Within rev-vdW-DF2, a van der Waals bilayer of MoSSe in AbA BcB registry with the Se sides of its two Se-Mo-S layers facing each other (stacking listed bottom to top, anions in uppercase, under an out-of-plane electric field D/ε0, positive pointing up, fixed atomic positions) (remark: not checked against measurements) is found to have a clamped-ion out-of-plane polarizability per unit area over ε_0 (derivative of the potential step with respect to the field) of 10.89 Å.